Task: estimate the DFT (r2SCAN) result for Ga at the Al position (site 7 of 7) in Al₁₃Os₄ [C2/m, monoclinic] (7.69% Ga).
Answer: DOS near E_F (about ±0.4 eV) 0.227 states/eV per atom

Q: What does DFT (PBE) give for MgCdZnO₃ [Cmc2₁, orthorhombic]?
A: The polycrystalline shear modulus in the Voigt-Reuss-Hill approximation is 32.63 GPa and the E_Hill is 88.90 GPa.